Simulation summary

formula, space group, case, method, remark, principal ²⁹Si hyperfine value (smallest in size) [MHz], principal ²⁹Si hyperfine value (middle in size) [MHz], principal ²⁹Si hyperfine value (largest in size) [MHz]
4H-SiC, -, "Si_i, 4H polytype, charge +1, spin 1/2, about C1 symmetry, nucleus: Si with 4 C at 1.82 to 2.03 Å and 1 Si at 2.35 Å, 3.43 Å from the atom with the most spin", HSE06, "this charge is never the stable one; probably depends on the cell's size; sensitive to the k-mesh; rough, as it's sensitive to the k-mesh; the isotropic part lacks core polarization", -33.2, -34.3, -51.1
β-Si3N4, P63/m, "Si on N's site next to Si on N's site, charge -1, spin 1/2, on the N site with 3 Si at a mean 1.73 Å and the N site with 3 Si at a mean 1.73 Å, about C1 symmetry, nucleus: Si with 4 N at 1.73 to 1.74 Å, 5.29 Å from the atom with the most spin", HSE06, this charge is never the stable one; the isotropic part lacks core polarization, -30.2, -30.3, -35.4
θ-Al2O3, C2/m, "N on O's site next to Si on Al's site, charge +1, spin 1/2, on the Al site with 4 O at a mean 1.77 Å and the O site with 3 Al at a mean 1.79 Å, about C1 symmetry, nucleus: Si with 3 O at 1.64 to 1.67 Å and 1 N at 1.72 Å, part of the defect, 1.72 Å from the atom with the most spin", HSE06, the isotropic part lacks core polarization, 35.5, 36.5, 37.7
Si2N2O, Cmc21, "Co on Si's site, charge -1, spin 2, about C1 symmetry, nucleus: Si with 1 O at 1.59 Å and 3 N at 1.73 to 1.74 Å, 3.16 Å from the atom with the most spin", HSE06, the isotropic part lacks core polarization, -4.58, -4.68, -7.34
ordered Hf0.5Zr0.5O2, "Pc, No. 7", "V_O-Si_Hf pair, polar orthorhombic phase, Hf and Zr in alternate (001) planes, charge +1, spin 1/2, on the O site with 2 Hf and 2 Zr at a mean 2.19 Å, about C1 symmetry, nucleus: Si with 5 O at 1.72 to 1.87 Å, part of the defect, 3.79 Å from the atom with the most spin", HSE06, this charge is never the stable one; the isotropic part lacks core polarization, -5.77, -5.84, -6.96
diamond cubic Si, "Fd-3m, No. 227", "Bi_Si, charge 0, spin 1/2, about Td symmetry, nucleus: Si with 4 Si at 2.36 Å, 6.8 Å from the atom with the most spin, mean of 4 alike", HSE06, the cell is far too small for this state; the isotropic part lacks core polarization, -6.33, -6.33, -6.71
α-quartz SiO2, P3221, "Ga on Si's site next to interstitial Na, charge +1, spin 1/2, about C1 symmetry, nucleus: Si with 4 O at 1.60 to 1.62 Å, 3.68 Å from the atom with the most spin", HSE06, "HSE06, which gave the structure, may spread the hole too far; the isotropic part lacks core polarization", 2.96, 3.49, 3.95
tetragonal HfSiO4, "I41/amd, No. 141", "H_i-La_Hf pair, charge -1, spin 1/2, about C1 symmetry, nucleus: Si with 4 O at 1.62 to 1.64 Å, 1.87 Å from the atom with the most spin", HSE06, this charge is never the stable one; the isotropic part lacks core polarization, 26.6, 30.9, 31.2
ferroelectric orthorhombic HfO2, -, "Si_Hf-Sc_Hf pair, charge -2, spin 1/2, about C1 symmetry, nucleus: Si with 3 O at 1.68 to 1.70 Å, part of the defect and with the most spin", HSE06, the electron may be partly the host's own; the isotropic part lacks core polarization, -1630, -1631, -1809
zinc-blende Si0.5Ge0.5, "F-43m, No. 216", "Cd_Si, an ordered alloy, charge -1, spin 1/2, about Cs symmetry, nucleus: Si with 4 Ge at 2.38 to 2.41 Å, 6.24 Å from the atom with the most spin", HSE06, sensitive to the k-mesh; the isotropic part lacks core polarization, -4.66, -4.85, -14.0
cubic BN, -, "Si_B, charge 0, spin 1/2, about C3v symmetry, nucleus: Si with 4 N at 1.68 to 1.69 Å, part of the defect and with the most spin", HSE06, this charge is never the stable one; the cell is far too small for this state; the isotropic part lacks core polarization, -3.20, -3.20, -16.8
cubic Y2O3, -, "H_i-Si_Y pair, charge +1, spin 1/2, on the Y site with 6 O at a mean 2.28 Å, about C1 symmetry, nucleus: Si with 3 O at 1.66 to 1.67 Å, part of the defect and with the most spin", HSE06, this charge is never the stable one; the isotropic part lacks core polarization, -814, -815, -962